Q: What does DFT (PBEsol) give for a TaMo2B2(100) slab (space group P4/mbm) (film 9.1 angstroms in thickness)?
A: The surface energy is 3.3 J/m^2.

Q: What does DFT (PBEsol) give for v_S⁰ (site 4 of 5) in a sheet of Mo3S5Te (27-atom supercell)?
A: The thickness between the outermost atoms is 3.591 Å, the average nearest-neighbor outward relaxation at the defect site is -0.019 Å and the maximum host-atom displacement Δr_max is 0.073 Å.